1. amorphous InGaZnO4 with a low mass density of 5.24 g cm⁻³, O atom (bonded to 1 In, 2 Ga and 1 Zn at 1.87 to 2.42 Å), defect-free, quenched sample 2: HSE06 on r²SCAN geometries (remark: such values missed their lab check; a learned potential made the glass) nuclear quadrupole coupling constant C_Q of ¹⁷O 3.20 MHz